Compound & Symmetry & Case & Method & Remark & Result \\
\hline
cadmium carbodiimide (110) surface & I$\bar{4}$2d & 3.4 Å thin film & WC & - & surface energy 0.34 J/m² \\
DyTi2Ga4 & I4/mmm & neutral Ti vacancy, 28-atom cell & GGA-PBEsol & doubtful & net spin moment of the cell 19.08 μB \\
Ca$_2$Cu$_2$Sn & C2/c & - & r²SCAN & - & density of states within about 0.2 eV of the Fermi level 0.304 states/eV per atom \\
Ca2PdAu & Fm-3m & (110) surface, 12.5 Å film & HSE & doubtful & density of states within about 0.2 eV of the Fermi level 0.394 states/eV per atom \\
Ca2Al2O5 & Ima2 & Pd substituting for Ca, 1 in 8 & HSE & - & substitution energy 6.74 eV \\
Sc$_2$IrAl & P4/mmm & neutral scandium monovacancy ($\mathrm{V_{Sc}}$), supercell of 32 atoms & SCAN+rVV10 & - & density of states within about 0.4 eV of the Fermi level 0.471 states/eV per atom \\
Zn3S2Se & P21 & B substituting for Zn (site 2 of 3), 1 in 12 & r²SCAN & - & substitution energy 3.81 eV \\
Ca$_2$GeSiN$_4$ & I$\bar{4}$ & bismuth at the silicon position ($\mathrm{Bi_{Si}}$), substitution level 1/4 & GGA-PBEsol & - & substitution energy 6.57 eV \\
LaRu$_2$Ge$_2$ & I4/mmm & - & TM & - & density of states within about 0.2 eV of the Fermi level 0.461 states/eV per atom \\
Hf3Zr2VN6 & P4mm & neutral N vacancy (site 4 of 6), 48-atom cell & HSE & not the ground state; doubtful & net spin moment of the cell 9.223 μB \\
Hf$_2$Ni$_2$AlSb & Fdd2 & niobium at the hafnium position ($\mathrm{Nb_{Hf}}$), substitution level 1/8 & r²SCAN & - & substitution energy 1.16 eV \\
Ruddlesden-Popper dibarium stannate & - & strontium at the barium position ($\mathrm{Sr_{Ba}}$), substitution level 1/10 & HSE & - & substitution energy 0.04 eV \\
RbLiSe & P4/nmm & neutral lithium monovacancy ($\mathrm{V_{Li}}$), supercell of 24 atoms & r²SCAN & - & net spin moment of the cell 1 μB; largest spin moment on one atom 0.127 μB \\
ZnVO$_3$ (010) surface & Cmcm & 20.3 Å thin film & r²SCAN & - & calculated band gap 1.29 eV \\
Mg$_2$Sc$_2$Co (101) surface & I4/mmm & 12.3 Å thin film & HSE & doubtful & work function 3.17 eV \\
Na2YTlBr6 & R3 & Co substituting for Tl, 1 in 4 & HSE & doubtful: a label or description may not fit the structure that was computed & mean distance from the doped site to its 6 nearest neighbours 2.776 Å \\
LaCu4AsP2 & P4/nmm & neutral La vacancy, 32-atom cell, from the pure elements & HSE & doubtful: it includes the strain energy of another functional's geometry & formation energy 4.17 eV \\
Ir2PbGe & Pmc21 & - & PET-OMAD-S (machine-learned potential) & - & bulk modulus 146 GPa \\
Nb$_3$W$_3$Mo$_2$ (010) surface & Immm & 9.0 Å thin film & GGA-PBEsol & - & work function 4.63 eV \\
ZnTiN2 & I-42d & neutral Zn vacancy, 40-atom cell & RS-DDH & - & calculated widest gap near the Fermi level 1.904 eV; calculated gap between filled and empty levels 0.000 eV; net spin moment of the cell 2 μB; largest spin moment on one atom 0.316 μB \\
Hg$_2$SiS$_4$ & I$\bar{4}$2m & - & r²SCAN & - & volume 24.9 Å³ per atom \\
Zr2Sn3Se10 & C2/m & neutral Zr interstitial, 30-atom cell, from the pure elements & revTPSS & doubtful: it includes the strain energy of another functional's geometry & formation energy -2.54 eV \\
Mg7Au2In & I4/mmm & - & r²SCAN & - & lattice constant a 4.564 Å; lattice constant c 20.86 Å \\
ordered Sn$_{0.5}$Ge$_{0.4375}$Si$_{0.0625}$ & P3m1 & neutral silicon-on-germanium antisite defect ($\mathrm{Si_{Ge}}$) (site 6 of 7), supercell of 48 atoms & GGA-PBEsol & doubtful & density of states within about 0.4 eV of the Fermi level 0.171 states/eV per atom \\
Ca$_2$Mg$_3$Ga & R$\bar{3}$m & neutral magnesium monovacancy ($\mathrm{V_{Mg}}$), supercell of 24 atoms & HSE & - & density of states within about 0.4 eV of the Fermi level 0.517 states/eV per atom \\
Heusler Co$_2$MnGa & Fm$\bar{3}$m & hafnium at the manganese position ($\mathrm{Hf_{Mn}}$), 12.5% Hf substitution & PBEsol+DMFT & - & largest lasting moment of a d shell in the paramagnet 3.340 μB; largest instantaneous moment of a d shell 3.545 μB \\
TaNbMoMn & F$\bar{4}$3m & - & GGA-PBEsol & - & bulk modulus 239 GPa \\
NBT & P4mm & tin at the bismuth position ($\mathrm{Sn_{Bi}}$), substitution level 1/4 & r²SCAN & - & lattice constant a 5.352 Å; mean distance from the doped site to its 4 nearest neighbours 2.124 Å; change in volume per atom 0.155 % \\
Sr$_2$Rh & Fm$\bar{3}$m & - & SevenNet-l3i5 (machine-learned potential) & - & formation energy -0.15 eV per atom \\
Cd$_2$GeSiP$_4$ & I$\bar{4}$ & - & DFT-LDA & - & bulk modulus 85 GPa \\
SnGe2STe2 & Pm & - & r²SCAN & - & lattice constant a 7.536 Å; lattice constant b 4.130 Å; lattice constant c 11.03 Å \\
Ba$_2$Pd$_6$SiAs (11$\bar{2}$0) surface & R$\bar{3}$m & 10.0 Å thin film & DFT-LDA & - & work function 3.79 eV \\